{"formula": "FeCoB₂", "sg": "P2₁/m", "case": "(001) in-plane biaxial strain of -0.8%", "xc": "PET-OMat-S (machine-learned potential)", "volume [A^3/atom]": 7.8}